Within r2SCAN meta-GGA, a missing arsenic atom with 2 added fluorine atoms near the interface of Al2O3 with the cation-terminated In0.5Ga0.5As(001) substrate (2.0 Å into In0.5Ga0.5As from interface 1 (cation-terminated top (001) face of In0.5Ga0.5As, in contact with Al2O3)) (remark: one site in one model; one charge is only metastable; the same calculation in HSE06 missed its lab check) is found to have an energy of the +1/0 transition level relative to the valence-band edge of In0.5Ga0.5As of 0.89 eV and an energy of the +1/-1 transition level relative to the valence-band edge of In0.5Ga0.5As of 0.53 eV.